- Cs₃BaNi₂F₉ [P3̄m1]: r2SCAN+U valence-band hole effective mass within the ab plane 34 m_0
- palladium(II) selenate (PdSeO₄) [C2/c]: DFT-r2SCAN c-axis hole effective mass 3.6 m_0, effective mass of holes in the b direction 6.8 m_0, effective hole mass mh along the reciprocal axis a* 12 m_0
- ZnAlF5 [C2/c]: DFT-r2SCAN c-axis hole effective mass 5.8 m_0, effective mass of holes in the b direction 27 m_0, effective hole mass mh along the reciprocal axis a* 39 m_0
- RuOBr2 [Immm]: r2SCAN+rVV10 hole effective mass along the a axis 0.42 m_0, effective mass of holes in the b direction 2.0 m_0, c-axis hole effective mass 2.1 m_0
- K5MnCl8 [Cmmm]: r2SCAN+U+rVV10 effective mass of holes in the b direction 25 m_0
- CsHgBr₃ [P3₁21]: r2SCAN+rVV10 valence-band hole effective mass within the ab plane 1.2 m_0, c-axis hole effective mass 1.7 m_0
- Zn₄Ta₂O₉ [Pbcn]: DFT-r2SCAN effective mass of holes in the b direction 1.4 m_0, hole effective mass along the a axis 1.8 m_0, c-axis hole effective mass 1.8 m_0
- K₃MgIn₃Cl₈ [R3̄m]: r2SCAN+rVV10 valence-band hole effective mass within the ab plane 5.0 m_0, c-axis hole effective mass 1.2 m_0
- K2InVF6 [P-1]: r2SCAN+U effective hole mass 3° away from the [111̄] direction 5.7 m_0, effective hole mass 2° away from the [11̄1] direction 12 m_0
- MnFe₃Nb₈O₂₄ [P1]: r2SCAN+U mh* (3° from a*) 20 m_0, hole effective mass at 3° from the b axis 25 m_0
- Al2VS4 [C2/m]: DFT-r2SCAN effective mass of holes in the b direction 1.1 m_0, hole effective mass along the a axis 1.4 m_0, out-of-plane hole effective mass (⊥ ab) 18 m_0
- Tl₂Sc₂NpS₆ [C2/m]: r2SCAN+rVV10 hole effective mass at 9° from the c* axis 1.8 m_0, valence-band hole effective mass at an angle of 9° to a 3.1 m_0, effective mass of holes in the b direction 5.6 m_0
- C₁₀H₁₀O₃ [P1̄]: r2SCAN+rVV10 mh* (3° from a*) 0.98 m_0, hole mass 21° off the (010) normal 8.5 m_0
- SnH₅C₂PO₃ [Cc]: r2SCAN+rVV10 hole effective mass at 15 degrees from the crystallographic c direction 2.3 m_0, mh* (15° from a*) 7.0 m_0, effective mass of holes in the b direction 16 m_0
- K₃CdBr₅ [I4/mcm]: r2SCAN+rVV10 valence-band hole effective mass within the ab plane 3.1 m_0, c-axis hole effective mass 6.6 m_0
- Cs₂SrP₂O₆ [R3̄m]: DFT-r2SCAN valence-band hole effective mass within the ab plane 2.7 m_0, c-axis hole effective mass 1.1 m_0
- Y₆RuBr₁₀ [P1̄]: r2SCAN+rVV10 hole effective mass at 8 degrees from the crystallographic c direction 4.3 m_0, effective hole mass 16° away from the [11̄0] direction 7.9 m_0
- CuSe2O5 [Pbcn]: DFT-r2SCAN effective mass of holes in the b direction 4.6 m_0, hole effective mass along the a axis 11 m_0, c-axis hole effective mass 28 m_0
- C24H20N2O10Pb2 [P-1]: r2SCAN+rVV10 hole effective mass at 7° from the b axis 4.9 m_0, hole effective mass at 11° from the c* axis 18 m_0, mh* (9° from a*) 47 m_0
- AgMnScCl₆ [P3̄1c]: r2SCAN+U valence-band hole effective mass within the ab plane 2.7 m_0, c-axis hole effective mass 2.8 m_0
- FeAlO₃ [Pna2₁]: r2SCAN+U c-axis hole effective mass 2.3 m_0, effective mass of holes in the b direction 4.0 m_0, hole effective mass along the a axis 5.1 m_0
- Cs₃Tl(SeO₄)₂ [P3̄m1]: DFT-r2SCAN valence-band hole effective mass within the ab plane 2.5 m_0, c-axis hole effective mass 4.3 m_0
- LiSr₂InBr₆ [R3]: r2SCAN+rVV10 valence-band hole effective mass within the ab plane 8.2 m_0, c-axis hole effective mass 3.2 m_0
- C₁₀H₁₀Cl₂N₂OS [P1̄]: r2SCAN+rVV10 effective hole mass 28° away from the [101̄] direction 15 m_0, effective hole mass 24° away from the [11̄1] direction 24 m_0
- Li₂MnCl₅ [Cm]: r2SCAN+U hole effective mass at 7° from the c* axis 2.3 m_0, valence-band hole effective mass at an angle of 7° to a 10 m_0, effective mass of holes in the b direction 12 m_0
- CaAgBiSe3 [P21/m]: r2SCAN+rVV10 effective mass of holes in the b direction 0.39 m_0, hole effective mass along the a axis 4.2 m_0
- Rb₂HfO₂(OH)₂ [C2/m]: DFT-r2SCAN effective mass of holes in the b direction 1.2 m_0, c-axis hole effective mass 2.1 m_0
- K₂UMoO₆ [I4/mmm]: r2SCAN+U valence-band hole effective mass within the ab plane 4.8 m_0, c-axis hole effective mass 3.3 m_0
- IrBiP [P2₁/c]: DFT-r2SCAN effective hole mass 3° away from the [101̄] direction 0.22 m_0, effective mass of holes in the b direction 0.46 m_0, effective hole mass 3° away from the [101] direction 1.1 m_0
- Ag2Sc2NpSe6 [C2/m]: r2SCAN+rVV10 hole effective mass at 5 degrees from the crystallographic c direction 0.57 m_0, mh* (5° from a*) 0.75 m_0, effective mass of holes in the b direction 1.6 m_0
- Ca₂YAgTe₄ [P2/m]: r2SCAN+rVV10 effective mass of holes in the b direction 0.26 m_0, effective hole mass 6° away from the [101] direction 0.79 m_0, effective hole mass 6° away from the [101̄] direction 3.8 m_0
- PtGeTe [Pca2₁]: DFT-r2SCAN effective mass of holes in the b direction 0.18 m_0, hole effective mass along the a axis 0.20 m_0, c-axis hole effective mass 0.46 m_0